First-principles data

r2SCAN gives B₂CO [I4̄2d, tetragonal] (remark: without LO-TO splitting) a highest zone-center phonon frequency of 1226 cm-1.